Computed values

## Y2Pd4AuGe3 (space group P-4m2)
r2SCAN results
electric field gradient V_zz at Au: -8.90 ×10²¹ V/m²
Au quadrupolar asymmetry parameter η_Q: 0.00
magnitude of C_Q(Au): 118 MHz
Au NQR frequency ν_NQR (highest line): 58.9 MHz

## SrPtIn3 (space group Pnma)
r2SCAN results
electric field gradient V_zz at Pt: 2.75 ×10²¹ V/m²
Pt quadrupolar asymmetry parameter η_Q: 0.36

## tetragonal Cu3 Pt1 Sb4 Sr2 (space group #115)
r2SCAN results
electric field gradient V_zz at Pt: -0.77 ×10²¹ V/m²
Pt quadrupolar asymmetry parameter η_Q: 0.00

## orthorhombic Al1 Au1 Zr1 (space group #62)
r2SCAN results
electric field gradient V_zz at Au: 12.6 ×10²¹ V/m²
Au quadrupolar asymmetry parameter η_Q: 0.27

## La5AgSi2 (space group I4/mcm)
r2SCAN results
electric field gradient V_zz at Ag: -6.46 ×10²¹ V/m²
Ag quadrupolar asymmetry parameter η_Q: 0.00

## rhombohedral Ni3 Pt1 Sc4 (space group #166)
r2SCAN results
electric field gradient V_zz at Pt: -2.40 ×10²¹ V/m²
Pt quadrupolar asymmetry parameter η_Q: 0.00

## tetragonal Ga1 Pt1 Ru1 Ti1 (space group #119)
r2SCAN results
electric field gradient V_zz at Pt: 14.1 ×10²¹ V/m²
Pt quadrupolar asymmetry parameter η_Q: 0.00

## monoclinic Ca1 Cl5 Hg1 K1 (space group #15)
r2SCAN+rVV10 results
electric field gradient V_zz at Hg: -10.5 ×10²¹ V/m²
Hg quadrupolar asymmetry parameter η_Q: 0.86
magnitude of C_Q(Hg): 98.1 MHz
Hg NQR frequency ν_NQR (highest line): 54.8 MHz

## CaIr2Al9 (space group I41/amd)
r2SCAN results
electric field gradient V_zz at Ir: 12.5 ×10²¹ V/m²
Ir quadrupolar asymmetry parameter η_Q: 0.66

## tetragonal Ge2 La2 N1 Nb2 (space group #139)
r2SCAN results
electric field gradient V_zz at La: -2.71 ×10²¹ V/m²
La quadrupolar asymmetry parameter η_Q: 0.00
magnitude of C_Q(La): 13.5 MHz
La NQR frequency ν_NQR (highest line): 2.89 MHz
Nb quadrupolar asymmetry parameter η_Q: 0.69

## tetragonal B1 Ir1 La1 Rh2 (space group #123)
r2SCAN results
electric field gradient V_zz at Ir: -24.0 ×10²¹ V/m²
Ir quadrupolar asymmetry parameter η_Q: 0.00
magnitude of C_Q(Ir): 473 MHz
Ir NQR frequency ν_NQR (highest line): 236 MHz

## monoclinic Ir1 La4 S2 Te1 (space group #10)
r2SCAN+rVV10 results
electric field gradient V_zz at Ir: -44.9 ×10²¹ V/m²
Ir quadrupolar asymmetry parameter η_Q: 0.19
magnitude of C_Q(Ir): 886 MHz
Ir NQR frequency ν_NQR (highest line): 446 MHz